DFT results

Formula & Space group & Case & measured & Method & Remark & Result \\
\hline
Sr4In2PN & Amm2, orthorhombic & -1% uniaxial strain parallel to [100] & - & DFT (r2SCAN) & doubtful: the average over energy may be far from the value at the Fermi level itself, and can even change the other way & density of electronic states g(E) within roughly 0.2 eV on either side of the Fermi level 0.456 states/eV per atom \\
MnZn3 & P-6m2, hexagonal & - & MnZn3 (α): ordered moment 2.5 μB (for Mn, neutron diffraction) & revTPSS & not the ground state & density of electronic states g(E) within roughly 0.2 eV on either side of the Fermi level 0.656 states/eV per atom; average Fermi velocity 3.981 10⁵ m/s; spin polarization around the Fermi energy -16.74 %; maximum atom-resolved spin moment 2.816 μ_B \\
PbMgSe2 & P-6m2, hexagonal & - & - & r2SCAN+rVV10 & doubtful & density of electronic states g(E) within roughly 0.2 eV on either side of the Fermi level 0.114 states/eV per atom \\
Si2Al3 & Immm, orthorhombic & - & - & DFT (LDA) & - & density of electronic states g(E) within roughly 0.2 eV on either side of the Fermi level 0.413 states/eV per atom \\
CuO & P42/mmc, tetragonal & -1% uniaxial strain parallel to [100] & - & DFT (PBEsol) & - & density of electronic states g(E) within roughly 0.2 eV on either side of the Fermi level 0.546 states/eV per atom; average Fermi velocity 3.016 10⁵ m/s; strain energy Es 0.624 meV per atom; uniaxial stress σ (positive in tension) -1.825 GPa \\
Ba2BiNbO6 & P4/mmm, tetragonal & - & - & WC & - & density of electronic states g(E) within roughly 0.2 eV on either side of the Fermi level 0.117 states/eV per atom \\
Mn2STe & P-6m2, hexagonal & - & - & DFT (LDA) & doubtful & density of electronic states g(E) within roughly 0.2 eV on either side of the Fermi level 0.240 states/eV per atom \\
TaNbS8 & P422, tetragonal & strained +3.6% in shear between [100] and [001] & - & DFT (PBEsol) & - & density of electronic states g(E) within roughly 0.2 eV on either side of the Fermi level 0.247 states/eV per atom; strain energy Es 3.113 meV per atom; shear stress τ 1.528 GPa \\
Pt2Mo-type VNi2 & Immm & +2% uniaxial strain along [100], other dimensions held & - & WC & - & density of electronic states g(E) within roughly 0.2 eV on either side of the Fermi level 0.911 states/eV per atom; average Fermi velocity 3.268 10⁵ m/s \\
TiSeTe & - & sheet & - & WC & - & density of electronic states g(E) within roughly 0.2 eV on either side of the Fermi level 0.460 states/eV per atom \\
Ag & Fm-3m & - & - & rSCAN & doubtful & density of electronic states g(E) within roughly 0.2 eV on either side of the Fermi level 0.259 states/eV per atom \\
Hg2SSe & R-3m, rhombohedral & - & - & BLYP & - & density of electronic states g(E) within roughly 0.2 eV on either side of the Fermi level 0.460 states/eV per atom; average Fermi velocity 4.522 10⁵ m/s \\
Ga2Al3N2As3 & Cm, monoclinic & - & - & DFT (PBEsol) & - & density of electronic states g(E) within roughly 0.2 eV on either side of the Fermi level 0.055 states/eV per atom \\
WAs & I41md, tetragonal & in the unit cell of NbAs & - & DFT (PBE) & - & density of electronic states g(E) within roughly 0.2 eV on either side of the Fermi level 0.735 states/eV per atom; average Fermi velocity 3.615 10⁵ m/s \\
La2ZnVO6 & P4/mmm, tetragonal & - & - & DFT (PBE) & - & density of electronic states g(E) within roughly 0.2 eV on either side of the Fermi level 0.299 states/eV per atom; spin polarization around the Fermi energy 76.37 %; maximum atom-resolved spin moment 0.842 μ_B \\
nisbite (NiSb2) & - & ε_biax = -1% in the (010) plane & - & DFT (PBE) & - & density of electronic states g(E) within roughly 0.2 eV on either side of the Fermi level 0.430 states/eV per atom; strain energy Es 2.450 meV per atom; mean in-plane stress (negative in compression) -1.826 GPa \\
RuNiAl2 & P4/mmm, tetragonal & ε_biax = +2% in the (110) plane & - & RPBE & - & density of electronic states g(E) within roughly 0.2 eV on either side of the Fermi level 0.373 states/eV per atom; average Fermi velocity 5.008 10⁵ m/s; strain energy Es 11.06 meV per atom; mean in-plane stress (negative in compression) 6.530 GPa \\
CsCl-type CaHg & - & - & - & DFT (r2SCAN) & - & density of electronic states g(E) within roughly 0.2 eV on either side of the Fermi level 0.529 states/eV per atom; average Fermi velocity 8.736 10⁵ m/s \\
CsCl-type RuSi & - & - & - & DFT (PBE) & - & density of electronic states g(E) within roughly 0.2 eV on either side of the Fermi level 0.127 states/eV per atom; Hill-averaged shear modulus GH 106.7 GPa; Young's modulus E in the Hill approximation 281.0 GPa; second-order elastic constant C11 498.2 GPa; second-order elastic constant C12 133.6 GPa; second-order elastic constant C44 73.41 GPa \\
Pt5TlSi & P4/mmm & +2.25% biaxial strain in the (001) plane & - & DFT (PBE) & - & density of electronic states g(E) within roughly 0.2 eV on either side of the Fermi level 0.558 states/eV per atom \\
Bi-IV & - & strained +5.4% in shear between [010] and [100] & - & DFT (PBE) & doubtful: the k-mesh, or the interpolation on it, may be too coarse & density of electronic states g(E) within roughly 0.2 eV on either side of the Fermi level 0.550 states/eV per atom \\
TiNbO4 & Cmmm & - & - & vdW-DF-C09 & - & density of electronic states g(E) within roughly 0.2 eV on either side of the Fermi level 0.589 states/eV per atom \\
L12 Pt3In & Pm-3m & - & - & BLYP & doubtful & density of electronic states g(E) within roughly 0.2 eV on either side of the Fermi level 0.873 states/eV per atom \\
CdSnSbBi & R3m & -0.75% biaxial strain in the (0001) plane & - & PBE+SOC & - & density of electronic states g(E) within roughly 0.2 eV on either side of the Fermi level 0.149 states/eV per atom \\
CuZnO2 & R3m & - & - & DFT (r2SCAN) & - & density of electronic states g(E) within roughly 0.2 eV on either side of the Fermi level 0.617 states/eV per atom; average Fermi velocity 2.443 10⁵ m/s \\
Fe3Co2Mn & P-3m1, trigonal & - & - & DFT (r2SCAN) & - & density of electronic states g(E) within roughly 0.2 eV on either side of the Fermi level 0.582 states/eV per atom; spin polarization around the Fermi energy -32.58 %; maximum atom-resolved spin moment 2.775 μ_B \\
IrPdGe & P4/nmm, tetragonal & - & - & DFT (r2SCAN) & - & density of electronic states g(E) within roughly 0.2 eV on either side of the Fermi level 0.621 states/eV per atom \\
Pd2Ni2GeSi3 & Pm & +1% biaxial strain in the (001) plane & - & DFT (PBE) & - & density of electronic states g(E) within roughly 0.2 eV on either side of the Fermi level 0.317 states/eV per atom \\
MoVS4 & P-6m2, hexagonal & ε_biax = +0.5% in the (0001) plane & - & LDA (VWN) & - & density of electronic states g(E) within roughly 0.2 eV on either side of the Fermi level 0.519 states/eV per atom; maximum atom-resolved spin moment 0.000 μ_B \\
PbTiTe3 & Amm2 & - & - & rev-vdW-DF2 & doubtful & density of electronic states g(E) within roughly 0.2 eV on either side of the Fermi level 0.496 states/eV per atom \\
Ba2TiRuO6 & P4/mmm, tetragonal & - & - & DFT (PBE) & - & density of electronic states g(E) within roughly 0.2 eV on either side of the Fermi level 0.382 states/eV per atom; spin polarization around the Fermi energy 18.34 % \\
SnTiN2 & R-3m & at 10 GPa & - & DFT (PBE) & - & density of electronic states g(E) within roughly 0.2 eV on either side of the Fermi level 0.172 states/eV per atom; average Fermi velocity 2.733 10⁵ m/s \\